yttrium monocarbide (YC) (C2/m), (111) surface by r2SCAN+rVV10 -> work function 2.90 eV
ordered PaSn2.5Ge0.5 (P4/mmm) by r²SCAN -> calculated band gap 0.00 eV
copper ditelluride (CuTe2) (P-3m1) by r2SCAN+rVV10 -> density 7.59 g/cm³, energy above competing phases 31 meV/atom, cohesive energy 3.06 eV/atom, states at Fermi level 0.50 per eV per atom
Sr2CoTeO6 (P21/c) by r2SCAN+U, averaged at 300 K -> mean hole mass 2.93 mₑ
Ni2Zr3S6 (R3) by r2SCAN+rVV10 -> hole mass in the heaviest direction 1.01 mₑ, holes' distance to the next band at their edge 0.00 eV, holes' least distance to the next band, among the states near their edge 0.00 eV, distance from the holes' edge to the other spin's 0.00 eV
Pd4Cu2AgH3 (I4mm) by r2SCAN+rVV10 -> shear modulus 47 GPa, Young's modulus 129 GPa
Pd2Cu5Be5 (P4/nmm) by r2SCAN, for the best-conducting or the mean polarisation (remark: above a zero of ε1 at 4.08 eV that is too damped to count) -> energy of the lowest plasmon for the best-conducting or the mean polarisation 16.04 eV
Co2OsSi4 (I4_1/a), (103) surface, spin-paired calculation by r²SCAN -> surface energy 1.92 J/m2
Sn4O7 (P2_1/c) by r²SCAN -> bulk modulus 64 GPa
Ba4PdAs2 (R-3m) by r2SCAN+rVV10 -> shear modulus 12 GPa, Young's modulus 33 GPa
Ta2VN5 (Cmcm) by r²SCAN -> density 8.22 g/cm³, energy above competing phases 171 meV/atom, cohesive energy 6.58 eV/atom
TiTa2Re2 (I4/mmm), (105) surface by PBEsol -> surface energy 3.14 J/m2
LiScPt (Cmcm), (001) surface by r2SCAN+rVV10 -> surface energy 1.32 J/m2
Pd2AgCd (I4/mmm) by phonons alone in PBEsol, at 300 K -> mean free path of electrons at 300 K 58.2 nm
SiBCP (P3m1), (11-20) surface by r²SCAN -> surface energy 2.58 J/m2
NaCa3Nb4O12 (Pm) by r2SCAN, for the best-conducting or the mean polarisation -> energy of the lowest plasmon for the best-conducting or the mean polarisation 1.95 eV
Mn3Al (Pm-3m) by r²SCAN -> density 5.68 g/cm³, energy above competing phases 41 meV/atom, cohesive energy 3.46 eV/atom, states at Fermi level 0.70 per eV per atom
Heusler ErPd2In by r2SCAN+rVV10 -> formation energy -0.92 eV/atom
Ni3InGe2 (P6/mmm), compare: mixture by RPBE -> volume in RPBE 15.67 Å³ per atom, formation energy in RPBE -0.252 eV per atom
NaGe3O (R-3m) by r2SCAN+rVV10 -> magnetic moment 0.00 μB/atom
ZnGaTiN3 (P21), (100) surface by r²SCAN -> surface energy 1.58 J/m2
Nb4SiSb2 (I4/mcm) by r²SCAN -> volume 19.2 Å³/atom
LaBN2 (P2_1), (100) surface by r²SCAN -> ionization potential 5.06 eV
Ti2TaWC4 (R-3m) by r²SCAN -> formation energy -0.69 eV/atom
KNiOF2 (P42/mmc) by r²SCAN -> magnetic moment 0.00 μB/atom
Cs4ZnSnBi2Te2 (C2) by HSE06 -> calculated band gap 1.33 eV
Sc6Sb2SeBr6 (P-31m) by r²SCAN -> shear modulus 12 GPa, Young's modulus 31 GPa
MnFe2CoAl4 (P4/mmm) by r²SCAN -> formation energy -0.32 eV/atom
Hf3SiN (Cmcm) by r²SCAN -> bulk modulus 186 GPa
rhombohedral GeSe (R3m), wavelength: 940, thickness: 800, diameter: 10, bias: 2.8, gap: HSE06, bands: hse06 by HSE06, with r2SCAN's spin-orbit correction -> calculated band gap in the photodiode 0.60 eV
lithium iodide (LiI) (Fm-3m) by G0W0 with spin-orbit coupling -> calculated band gap 6.16 eV [experiment: band gap = 6.1 eV (NaCl structure)]
Cu2ZnAl (P-3m1) by r²SCAN -> resistivity at 300 K of a square wire 8 nm wide in r2SCAN 15.0 μΩ cm